{"formula": "amorphous SiO2 with 4.1 OH/nm²", "case": "reaction O-H* + Ru(EtCp)2 → O-Ru(EtCp)* + EtCpH (Ru(EtCp)2 = bis(ethylcyclopentadienyl)ruthenium) at a full inhibitor layer of benzotriazole (bound by benzotriazole + OH* → C6H4N3* + H2O; 2.1 per nm²), less one molecule per cell,, 1.45 nm² cell, gas at 10 Pa", "xc": "transition-state theory on optB88-vdW//r²SCAN+rVV10", "remark": "not checked against measurements; one patch of a glass that a learned potential made; the reference layer relaxed to a lower form; the slab has a lower form; with estimated vibrations", "log10 of the net rate per site in s⁻¹ at 150 °C, for this reaction in the absence of competing ones": -10.0, "log10 of the net rate per site in s⁻¹ at 250 °C, for this reaction in the absence of competing ones": -7.3, "log10 of the net rate per site in s⁻¹ at 350 °C, for this reaction in the absence of competing ones": -5.5}
{"formula": "amorphous HfO2 surface with 6.7 F atoms per nm²", "case": "reaction HfCl4 → HfCl4* (between the inhibitors) at a full inhibitor layer of aniline (bound by aniline → aniline*; 3.3 per nm²), less one molecule per cell,, 1.19 nm² cell, gas at 10 Pa", "xc": "transition-state theory on ωB97M-V//r²SCAN+rVV10", "remark": "not checked against measurements; a lower path may exist; from a constrained structure, not a true saddle; one patch of a glass that a learned potential made; the product can fall back, so it assumes a further step that takes 1 s; the slab has a lower form; the top may be a constrained point on the way into the layer; with estimated vibrations", "log10 of the net rate per site in s⁻¹ at 150 °C, for this reaction in the absence of competing ones": 4.1, "log10 of the net rate per site in s⁻¹ at 250 °C, for this reaction in the absence of competing ones": 4.0, "log10 of the net rate per site in s⁻¹ at 350 °C, for this reaction in the absence of competing ones": 2.3}
{"formula": "TiN(100) (clean surface)", "case": "reaction 2 C2H5S* → C4H10S* + S* at a full inhibitor layer of ethanethiol (bound by EtSH → C2H5S* + ½ H2; 5.0 per nm²), 1.78 nm² cell", "xc": "RPBE//r²SCAN+rVV10", "remark": "r2SCAN+rVV10 missed its lab check on layers' densities and losses; other bonds change too; the products may lie far above their lowest places", "reaction energy excluding product desorption [eV]": 0.55}
{"formula": "(0001) face of ruthenium with atomic oxygen adsorbed in one of every four hcp hollows (2×2 periodicity)", "case": "reaction HfCp(NMe2)3 → Hf(C5H5)(NMe2)2* + NMe2* (HfCp(NMe2)3 = (cyclopentadienyl)tris(dimethylamido)hafnium), 1.01 nm² cell", "xc": "RPBE//r²SCAN+rVV10", "remark": "r2SCAN+rVV10 missed its lab check on barriers; crowded by its periodic images; the adsorbed molecule has a nearly broken bond", "ΔE‡ (from the adsorbed state) [eV]": 0.46}
{"formula": "bare tungsten(110)", "case": "reaction [C4H11O3Si]H* + HfCp(NMe2)3 → [C4H11O3Si]Hf(C5H5)(NMe2)2* + HNMe2 (HfCp(NMe2)3 = (cyclopentadienyl)tris(dimethylamido)hafnium) at a full inhibitor layer of butyltrihydroxysilane (bound by Si(nBu)(OH)3 → SiC4H11O3* + ½ H2; 5.4 per nm²), 1.48 nm² cell", "xc": "r²SCAN+rVV10", "remark": "not checked against measurements; from a constrained structure, not a true saddle", "energy of the transition state with respect to the separated reactants [eV]": 4.73, "ΔE‡ (from the adsorbed state) [eV]": 5.28}
{"formula": "bare copper(111)", "case": "(2,4-dimethylpentadienyl)(ethylcyclopentadienyl)ruthenium adsorbed on a full inhibitor layer of aniline (bound by aniline → C6H6N* + ½ H2; 5.4 per nm²), less one molecule per cell,, 1.48 nm² cell", "xc": "transition-state theory on optB88-vdW//r²SCAN+rVV10", "remark": "not checked against measurements; with estimated vibrations", "log10[k_des,mol (s⁻¹)] at 150 °C": 10.6, "log10[k_des,mol (s⁻¹)] at 250 °C": 12.2}